First-principles data

| crystal | symmetry | functional | result | observed |
|---|---|---|---|---|
| ilmenite zinc metastannate | - | r²SCAN | mass density 6.76 g/cm^3; decomposition energy ΔEd (compound minus competing phases) 55 meV/atom; cohesive energy per atom 4.37 eV/atom | - |
| eta-Ta2N3 | Pnma | PBEsol | mass density 13.67 g/cm^3; decomposition energy ΔEd (compound minus competing phases) -23 meV/atom; density of states at the Fermi level 0.28 per eV per atom | - |
| Ti4ON | Cmmm | r²SCAN | mass density 5.01 g/cm^3; decomposition energy ΔEd (compound minus competing phases) 21 meV/atom; cohesive energy per atom 6.10 eV/atom; density of states at the Fermi level 0.46 per eV per atom | - |
| B4 magnesium selenide | - | r²SCAN | mass density 3.26 g/cm^3; decomposition energy ΔEd (compound minus competing phases) -728 meV/atom; cohesive energy per atom 3.59 eV/atom | MgSe (phase not stated): density = 4.21 g/cm³, cohesive energy = 662 kJ/mol (heats of formation) |